Calculations on Cs3PrO3 (C2/m) with PBEsol yield a PBEsol band gap excluding f states (at the Hubbard-I valence) of 2.0 eV.